Simulation summary

We ran LDA on w-Al0.75Sc0.25N:La with La at 8.33% of cation sites ((0001) film, equibiaxial strain +2%, one SQS realization (Al32Sc12La4N48), single polarization domain) (remark: the same calculation in r2SCAN+rVV10 missed its lab check) and found that its substrate-clamped piezoelectric constant d33,f in the out-of-plane direction is 17.16 pm/V.
We ran r2SCAN on HSE06 geometries on a B atom occupying a C lattice site (B_C) in 4H-SiC (4H polytype, charge +1, spin 1, on the quasi-cubic site of C, about Cs symmetry, nucleus: Si with 4 C at 1.88 to 1.90 Å, 4.77 Å from the atom with the most spin, mean of 2 alike) (remark: the ground state is unsure; the isotropic part lacks core polarization) and found that its Fermi-contact hyperfine coupling a for silicon-29 is 4.22 MHz and its axial component b of the ²⁹Si hyperfine tensor (A∥ = a + 2b) is -1.56 MHz.